With GGA-PBE, we obtain for Cu2ScGaO4 [P-3m1, trigonal] a compression modulus of 137 GPa.

With PET-OMAD-S (machine-learned potential), we obtain for Ti2WCN2 [P3m1, trigonal] a compression modulus of 274 GPa.

With DFT-LDA, we obtain for Sb2AlAs3 [I-4m2, tetragonal] a formation energy of 0.12 eV per atom.

With GGA-PBEsol, we obtain for KLaSn2O6 [I-42m, tetragonal] (-1.5% biaxial strain parallel to (001)) a cell length a of 5.573 angstrom, a unit cell dimension c of 8.370 angstrom, a density of 6.534 g/cm3, an average distance from each atom to its closest neighbor of 2.154 angstrom, a distance from potassium to the closest atom in its first coordination shell of 2.708 angstrom and a maximum distance from K to its first-shell neighbors of 3.485 angstrom.

With GW (G0W0@LDA), we obtain for wurtzite BeS [P63mc] (at 10 GPa) a calculated E_g (direct) of 6.766 eV.

Calculations on PdNi3Si2 [P-3m1, trigonal] (P = 3 GPa) with GGA-PBE yield a calculated VBM–CBM gap of 0.00 eV.

Calculations on Co2Al9 [P21/c] (on the lattice of Ir2Al9) with GGA-PBE yield a density of states N(E) averaged over approximately E_F ± 0.4 eV of 0.301 states/eV per atom.

Calculations on Y2In3BAs6 [Cm, monoclinic] with PET-OMat-S (machine-learned potential) yield a mean atomic volume of 26.8 Å3/atom.